First-principles data

AuAlSeS [P-1, no. 2]
functional: rMS-RPBEl
volume: 20.8 Å³/atom